Calculated properties

crystal; symmetry; case; theory; calculated VBM–CBM gap [eV]
Fe3In4; C2/m; pressure: 8 GPa; r2SCAN meta-GGA; 0.00